First-principles data

Crystal & Symmetry & Case & Theory & Work function [eV] \\
\hline
La2Ni2Sn & P4/mbm & (100) surface, 3.7 Å film & HSE06 & 2.33 \\